[HSE06] hafnon (hafnium(IV) silicate), P_{Si}–N_{O} center: metastable ε(3+/4+) − Ev = 0.52 eV, metastable Ec − ε(3+/4+) = 6.72 eV, metastable ε(2+/3+) − Ev = 0.42 eV, metastable Ec − ε(2+/3+) = 6.82 eV, metastable ε(-/0) − Ev = 7.07 eV, metastable Ec − ε(-/0) = 0.17 eV
[r²SCAN with HSE06 band edges] BiCoZr in #216, Vac_{Zr} (remark: further charges may be stable): ε(-/0) − Ev = 0.58 eV, Ec − ε(-/0) = 0.73 eV, ε(3-/-) − Ev = 1.01 eV, Ec − ε(3-/-) = 0.30 eV, ε(4-/3-) − Ev = 1.13 eV, Ec − ε(4-/3-) = 0.18 eV